First-principles data

atomic O adsorbed on Mo(110) precovered with 7.1 C per nm², 1.12 nm² cell | rev-vdW-DF2 (remark: the surface itself rearranges; the layer rearranges into a lower form than its reference; the layer has a lower arrangement that the search missed; the search may have missed a lower arrangement of the layer; may include a further rebuilding of the surface) | closest O(ads)–Mo(surf) contact 2.01 angstrom